Calculated properties

Calculations on Co substituting for Si at the Σ3 (112)[1-10] symmetric tilt grain boundary in fluorite CoSi2 (GB solute coverage = 2.89 atoms nm⁻²) with r2SCAN yield a shortest cobalt-cobalt distance of 2.35 Å, a nearest-neighbour Co–Si spacing (minimum) of 2.38 Å, a q_Bader(Co solute) of 0.02 e and a Δδ_n (normal expansion, relative to clean GB) of -0.08 Å. With r2SCAN, we obtain for the Σ7 (312) twin boundary in B20 CoSi a shortest cobalt-cobalt distance of 2.46 Å, a nearest-neighbour Co–Si spacing (minimum) of 2.15 Å and a shortest silicon-silicon distance of 2.30 Å. Calculations on cobalt (Co) (space group P63/mmc) (under uniaxial compression along [10-10], all other stress components relaxed) with PBEsol yield a d_min(Co–Co) at peak stress (neighbor pairs of the unstrained lattice) of 2.35 Å and a maximum Co-Co distance at maximum stress among pairs that are neighbors at zero strain of 2.62 Å.